Calculated properties

compound & space group & method & Drude plasma frequency for E ∥ a [eV] & ω_p,b [eV] & c-axis plasma frequency [eV] & largest principal plasma frequency [eV] \\
\hline
Cu₃In & P6₃/mmc & r²SCAN+rVV10 & 7.96 & 7.96 & 8.41 & 8.41 \\
Sc4Se3S2 & R-3m & r²SCAN+rVV10 & 2.73 & 2.73 & 1.03 & 2.73 \\